Simulation summary

crystal & symmetry & functional & remark & energy of mixing from Ge3Si3N8 and Hf3Si3N8 in the Imm2 structure [meV/atom] \\
\hline
HfGe2Si3N8 & Cm & PBE & doubtful: the cell and its end members may not have kept one structure & 73.96 \\